{"formula": "Mo₂SeS₃", "case": "atomically thin sheet, biaxial strain ε_∥ = -0.8%", "xc": "PBE", "electron affinity [eV]": 4.0}
{"formula": "Bi₂Te₂S", "case": "atomically thin sheet", "xc": "PBE+D3", "remark": "doubtful", "electron affinity [eV]": 4.2}
{"formula": "GeSb₂Se₄", "case": "atomically thin sheet", "xc": "RPBE", "remark": "doubtful", "electron affinity [eV]": 4.6}
{"formula": "Mo₄S₃O₅", "case": "atomically thin sheet", "xc": "PBE0@PBE", "remark": "doubtful", "electron affinity [eV]": 3.6}
{"formula": "PtPdSe₂S₂", "case": "atomically thin sheet, uniaxially strained by +1.5% along a shortest lattice vector", "xc": "PBEsol+SOC", "remark": "doubtful", "electron affinity [eV]": 4.6}
{"formula": "GeBiInTe₄", "case": "atomically thin sheet", "xc": "r2SCAN", "remark": "doubtful", "electron affinity [eV]": 4.9}
{"formula": "ZrS₂", "case": "atomically thin sheet", "xc": "r²SCAN+rVV10", "electron affinity [eV]": 5.2}
{"formula": "InTe", "case": "atomically thin sheet", "xc": "LDA", "electron affinity [eV]": 4.5}
{"formula": "BiSb₅Se₃Te₆", "case": "atomically thin sheet, uniaxially strained by +0.75% along a shortest lattice vector", "xc": "revPBE+D3(BJ)", "electron affinity [eV]": 4.3}
{"formula": "MoTe₄Br", "case": "atomically thin sheet, uniaxially strained in-plane by +2%, normal to a shortest lattice vector", "xc": "PBE", "electron affinity [eV]": 3.9}
{"formula": "GeSnI₄", "case": "atomically thin sheet", "xc": "PBE", "electron affinity [eV]": 4.0}
{"formula": "PbBi₂Se₄", "case": "atomically thin sheet, uniaxially strained in-plane by +3%, normal to a shortest lattice vector", "xc": "PBEsol", "electron affinity [eV]": 5.3}
{"formula": "GeSSe", "case": "atomically thin sheet, biaxial strain ε_∥ = +3%", "xc": "PBE", "remark": "doubtful", "electron affinity [eV]": 6.1}
{"formula": "Zr₂SnPtS₈", "case": "atomically thin sheet, with the lattice vectors of Zr₂SnPtSe₈", "xc": "HSE06", "electron affinity [eV]": 5.4}
{"formula": "SnSSe", "case": "sheet", "xc": "HSE03", "remark": "doubtful", "electron affinity [eV]": 5.2}
{"formula": "GeBi₂S₂Te₂", "case": "atomically thin sheet", "xc": "HSE06@PBE", "electron affinity [eV]": 4.6}